DFT results

Within BEEF-vdW on rescaled rev-vdW-DF2 geometries, a single H impurity on a lattice site in the uppermost plane of the stepped (10-15) surface of Ru (H at the side of the vacancy, vacancy formation included) (remark: the same calculation in rev-vdW-DF2 missed its lab check on pure metals) is found to have a defect formation energy of substitutional H at Ru site, referenced to gaseous ½ H2 and elemental solid Ru of 0.17 eV and a solute segregation energy (zero at the corresponding site 3.9 Å deep, negative where this site is more stable) of -2.46 eV.

the Mo_Ti defect 5.1 Å beneath the Si/Ti-terminated (0001) surface of Ti5Si3 was studied in r2SCAN+rVV10 on rescaled rev-vdW-DF2 geometries (remark: the same calculation in rev-vdW-DF2 missed its lab check on pure metals; the slab may have a lower magnetic state), where its E_f(Mo_Ti) with respect to solid Mo and Ti equals 0.82 eV.

Within BEEF-vdW on rescaled rev-vdW-DF2 geometries, S in place of one Mo atom 0.1 Å below the Mo/Si-terminated tetragonal MoSi2(110) surface (S relaxes off the site) (remark: the same calculation in rev-vdW-DF2 missed its lab check on pure metals; metastable, as the impurity lies over 1 eV lower away from the site) is found to have a reaction energy for substituting S for Mo, consuming H2S(g) and releasing H2(g) and Mo(s) of 0.48 eV and a solute segregation energy (zero at the corresponding site 4.6 Å deep, negative where this site is more stable) of -4.64 eV.

Zr at an Ni site in a-Ni60Nb40 (mean value over the sites sampled) was studied in PBEsol on r2SCAN geometries (remark: not checked against measurements; a learned potential made the glass; only 2 sites gave a value), where its substitutional defect formation energy (bulk Zr and bulk Ni reservoirs) equals 1.05 eV.

Within RPBE on rescaled rev-vdW-DF2 geometries, Ti in place of one Si atom 0.4 Å below the Si-terminated ZrSi2(021) surface (axes c < a < b, Ti relaxes off the site) (remark: the same calculation in rev-vdW-DF2 missed its lab check on pure metals) is found to have an E_f(Ti_Si) with respect to solid Ti and Si of 1.33 eV and a solute segregation energy (zero at the corresponding site 5.3 Å deep, negative where this site is more stable) of -0.47 eV.

stepped Mo(321) with one Mo atom at a depth of 4.0 Å replaced by Pd was studied in r2SCAN+rVV10 on rescaled rev-vdW-DF2 geometries (remark: the same calculation in rev-vdW-DF2 missed its lab check on pure metals), where its E_f(Pd_Mo) with respect to solid Pd and Mo equals 0.91 eV.

Re at an Ti site in a-Ti47N33O20 (mean value over the sites sampled) was studied in RPBE on r2SCAN geometries (remark: not checked against measurements; a learned potential made the glass), where its substitutional defect formation energy (bulk Re and bulk Ti reservoirs) equals 3.51 eV.

Rh substituted for one Si atom in the top plane of the Si-terminated C49-TiSi2(021) surface (a < c < b, Rh relaxes to an off-lattice position) was studied in RPBE on rescaled rev-vdW-DF2 geometries (remark: the same calculation in rev-vdW-DF2 missed its lab check on pure metals; the real surface would probably be partly covered by its own adatoms; not fully relaxed), where its E_f(Rh_Si) with respect to solid Rh and Si equals 0.01 eV and its solute segregation energy (zero at the corresponding site 5.4 Å deep, negative where this site is more stable) equals -0.55 eV.